DFT results

| crystal | space group | system | method | result |
|---|---|---|---|---|
| VNbO4 | Cmmm | +2% biaxial strain in the (010) plane | CHGNet 0.3.0 (machine-learned potential) | energy relative to the unstrained structure 10.46 meV per atom; direction-averaged in-plane stress σip (positive for tension) 7.147 GPa |
| Ta3Nb5N8 | P3m1 | +1.5% uniaxial strain along [0001] | DFT-PBEsol | computed band gap 0.00 eV |